Computed values

RPBE ΔSCF on r2SCAN+rVV10 geometries predicts that an Al atom (bonded to H and 2 C, and to N of the surface) of intact adsorbed AlHMe2 on clean TiN(100) surface (at a coverage of 0.86/nm²) (remark: its lab check passed, but had no case like this; its calibration, in a metal, may not carry over) has an Al 2p3/2 BE (vs. EF, one-point calibration to experiment) of 73.56 eV.
RPBE ΔSCF on r2SCAN+rVV10 geometries predicts that a surface Al atom (bonded to 7 Al, and to Cl and Ta of the adsorbate; 0.3 Å above the adsorbate-free surface's top heavy atom) beside the adsorbed product of the step TaCl5 → TaCl4* + Cl* on clean (111) surface of aluminum (at a coverage of 0.91/nm²) (remark: its lab check passed, but had no case like this; the product may have lower forms) has an Al 2p3/2 BE (vs. EF, one-point calibration to experiment) of 73.17 eV and an EB(Al 2p3/2) − EB(substrate Al 2p3/2) of 0.53 eV.
HSE06 ΔSCF on r2SCAN+rVV10 geometries predicts that a surface Al atom (bonded to 5 O, and to N of the adsorbate; 1.8 Å below the adsorbate-free surface's top heavy atom) beside intact adsorbed W(NtBu)2(NMe2)2 on Al2O3 (amorphous, 7.2 surface OH per nm²) (at a coverage of 0.45/nm²) (remark: its lab check passed, but had no case like this; one small patch, and a learned potential made the glass; the surface is metastable, as it has a lower form; its calibration, in a metal, may not carry over; at best metastable, as a reacted form is lower) has an EB(Al 2p3/2) (adsorbate-free surface E_vac = 0, calibrated to one experimental line) of 79.40 eV.
HSE06 ΔSCF on r2SCAN+rVV10 geometries predicts that an Al atom (in CH3AlCl; bonded to C and Cl, and to 2 O of the surface) of reacted AlMe2Cl (split into CH3AlCl (on Cu and O) and CH3O (with O from the slab, with no bond to the surface)) on clean Cu2O(111) surface (at a coverage of 0.81/nm²) (remark: its lab check passed, but had no case like this; another termination may be more stable; the surface is metastable, as it has a lower form; its calibration, in a metal, may not carry over; other products may be lower) has an EB(Al 2p3/2) (adsorbate-free surface E_vac = 0, calibrated to one experimental line) of 79.41 eV.
PBEsol ΔSCF on r2SCAN+rVV10 geometries gives an Al atom (bonded to 3 N, and to Ir of the surface) of intact adsorbed Al(NMe2)3 on bare Ir(111) (coverage 0.98 per nm²) (remark: its lab check passed, but had no case like this; its calibration, in a metal, may not carry over) an Al 2p3/2 BE (vs. EF, one-point calibration to experiment) of 72.40 eV.
r2SCAN ΔSCF on r2SCAN+rVV10 geometries predicts that an Al atom (in AlClHO; bonded to O and Cl, and to 2 O of the surface) of the adsorbed product of the step O-AlCl2* + H2O → O-AlCl(OH)* + HCl (earlier: AlCl3 monomer binds at O-H and loses Cl as HCl) on hydroxylated hexagonal La2O3(0001), with 10.0 OH per nm² (coverage 0.83 per nm²) (remark: its lab check passed, but had no case like this; one of several forms of this termination; the surface is metastable, as it has a lower form; its calibration, in a metal, may not carry over; the product may have lower forms; a little less sure, as it converged slowly) has an EB(Al 2p3/2) (adsorbate-free surface E_vac = 0, calibrated to one experimental line) of 77.48 eV.
r2SCAN ΔSCF on r2SCAN+rVV10 geometries gives a surface Al atom (bonded to 3 N, and to N of the adsorbate; level with the adsorbate-free surface's top heavy atom) beside reacted SiH3(NiPr2) (split into C6H16NSi (on Al and N) and H (on Al)) on clean AlN(10-10) surface (at a coverage of 1.08/nm²) (remark: its lab check passed, but had no case like this; its calibration, in a metal, may not carry over; other products may be lower) an EB(Al 2p3/2) (adsorbate-free surface E_vac = 0, calibrated to one experimental line) of 77.89 eV.
PBEsol ΔSCF on r2SCAN+rVV10 geometries predicts that a surface Al atom (bonded to 6 Ru and 3 Al, and to Ru of the adsorbate; 0.1 Å below the adsorbate-free surface's top heavy atom; one of 2 alike) beside intact adsorbed (2,4-dimethylpentadienyl)(ethylcyclopentadienyl)ruthenium on clean RuAl(110) surface (at a coverage of 1.00/nm²) (remark: its lab check passed, but had no case like this; partly dissociated, with a bond stretched by over 18%; its calibration, in a metal, may not carry over) has an Al 2p3/2 BE (vs. EF, one-point calibration to experiment) of 71.82 eV.
r2SCAN ΔSCF on r2SCAN+rVV10 geometries gives an Al atom (in C4H10Al; bonded to 2 C, and to 2 F of the surface) of reacted AlEt3 (split into C4H10AlF (with F from the slab, on F) and C2H5 (on Si)) on (0001) surface of β-Si3N4 with 6.0 F/nm² and 6.0 NH/nm² (at a coverage of 0.67/nm²) (remark: its lab check passed, but had no case like this; its calibration, in a metal, may not carry over; other products may be lower) an EB(Al 2p3/2) (adsorbate-free surface E_vac = 0, calibrated to one experimental line) of 78.88 eV.